SiMe3(NMe2) adsorbed on amorphous HfO2 with 6.7 F per nm², associative (non-dissociative) adsorption at 0.84 nm⁻² by r²SCAN+rVV10 (remark: one small patch, and a learned potential made the glass; the surface is metastable, as it has a lower form) -> min. d(N–Hf), adsorbate N to surface Hf 2.53 Å, largest adsorption-induced change in Si-N bond length 0.090 Å, largest adsorption-induced change in C-N bond length 0.037 Å, largest adsorption-induced change in Si-C bond length -0.021 Å